{"formula": "YOCl", "sg": "R-3m", "xc": "MS-B86bl", "calculated energy band gap [eV]": 4.75}
{"formula": "orthorhombic Ta3VIr2", "sg": "Fmm2, No. 42", "xc": "PET-OMat-S (machine-learned potential)", "K_0 [GPa]": 224}